{"formula": "TiN(100) (clean surface)", "case": "reaction Ru(EtCp)(NC4H4) → C11H12NRu* + H* (by C-H scission, with the H going to the surface's N; Ru(EtCp)(NC4H4) = (ethylcyclopentadienyl)(pyrrolyl)ruthenium), lateral cell area: 1.16 nm²", "xc": "r2SCAN+rVV10", "remark": "crowded by its periodic images", "Bader charge of the reacting Ti atom at the transition state [e]": 1.87, "Bader charge of the reacting N atom at the transition state [e]": -1.74, "Bader charge of the reacting C atom at the transition state [e]": -0.42, "Bader charge of the reacting H atom at the transition state [e]": 0.35}